Calculated properties

DFT-r2SCAN gives the (10-10) face of ScCe6O12 (R-3, no. 148) a work function Φ of 3.15 eV.
DFT-r2SCAN gives the (101) face of PtFe5 (Cmmm, no. 65) a work function Φ of 3.97 eV.